With r2SCAN meta-GGA, we obtain for Nb2Ni3S8 in Pbam (remark: without LO-TO splitting) a maximum zone-center phonon frequency (no LO-TO splitting) of 425 cm^-1.
With r2SCAN meta-GGA, we obtain for CaAgAs in P-62m a u_rms of Ca along c at 298 K of 0.094 Å, a u_rms of Ca perpendicular to c at 298 K of 0.092 Å, a u_rms of Ag along c at 298 K of 0.125 Å, a u_rms of Ag perpendicular to c at 298 K of 0.111 Å, a u_rms of As along c at 298 K of 0.086 Å and a u_rms of As perpendicular to c at 298 K of 0.086 Å.
With r²SCAN+rVV10, we obtain for Ag2As2Se5 in C2/m (T = 300 K) a frequency below which phonons contribute 50% of κL in 100 nm grains of 41 cm^-1 and a frequency below which phonons contribute 90% of κL in 100 nm grains of 156 cm^-1.
With r²SCAN+SOC, we obtain for Cu2ZnSiSe3S in Cm (remark: The undoped crystal's own electrons and holes change the coefficient by 10 μV/K or more up to 10¹⁸ per cm³ at 900 K, and the second set's often at heavier doping and lower temperature too. Those values hang on the gap, and on giving electrons and holes the same relaxation time. r2SCAN usually makes a gap too narrow. HSE06 gives these bands a gap of 1.75 eV) an undoped electrical conductivity over relaxation time along the best-conducting direction at 600 K of 0.00033 ×10¹⁸ per Ω m s, an undoped electrical conductivity over relaxation time along the best-conducting direction at 900 K of 0.017 ×10¹⁸ per Ω m s, a second-largest principal value of intrinsic σ/τ at 600 K of 0.00030 ×10¹⁸ per Ω m s, a second-largest principal value of intrinsic σ/τ at 900 K of 0.016 ×10¹⁸ per Ω m s, an undoped σ/τ along the least conducting axis at 600 K of 0.00027 ×10¹⁸ per Ω m s and an undoped σ/τ along the least conducting axis at 900 K of 0.013 ×10¹⁸ per Ω m s.
Calculations on Ni2SbTe2 in P63/mmc with r²SCAN+rVV10 yield a percentage lattice strain Δa/a at 1% volume dilatation of 0.07 and a % change in c per 1% change in cell volume of 0.85.
Calculations on SrLaZnRuO6 in Pc with r²SCAN and HSE06 (remark: signs depend on the cell's orientation) yield a piezoelectric strain tensor component d11 of -1.0 pC/N, a piezoelectric strain tensor component d12 of 0.2 pC/N, a piezoelectric strain tensor component d13 of 0.2 pC/N, a piezoelectric strain tensor component d15 of -2.1 pC/N, a piezoelectric strain tensor component d24 of 1.4 pC/N and a piezoelectric strain tensor component d26 of -2.7 pC/N.
Calculations on CaHfSe3 in P63/mmc with r²SCAN+rVV10 (remark: has imaginary modes; without LO-TO splitting) yield a maximum zone-center phonon frequency (no LO-TO splitting) of 257 cm^-1.
Calculations on Li3TaO4 in Pmn21 with r2SCAN meta-GGA (remark: without LO-TO splitting) yield a maximum zone-center phonon frequency (no LO-TO splitting) of 848 cm^-1.